Calculated properties

Calculations on Al<sub>2</sub>GaP<sub>3</sub> (No. 44) with RS-DDH yield a computed smallest valence-to-conduction band gap at the same k-point of 2.590 eV.
Calculations on ZnHgBeSe<sub>3</sub> (No. 44) with LDA yield a computed smallest valence-to-conduction band gap at the same k-point of 0.715 eV.